Simulation summary

α-cristobalite SiO2(101) with 4.9 single silanols per nm², band of the antisymmetric Si-O stretch of O bonded to C and Si (mixed with the skeletal bend at Si bonded to C and three O; 2 modes per cell) at the reacting site after the step O-H* + Si(nPr)(OMe)3 → O-Si(nPr)(OMe)2* + MeOH, 1.6 nm² cell by r2SCAN+rVV10 (remark: such values missed their lab check in r2SCAN+rVV10; the product may have lower forms) -> intensity-weighted average harmonic wavenumber 816 cm-1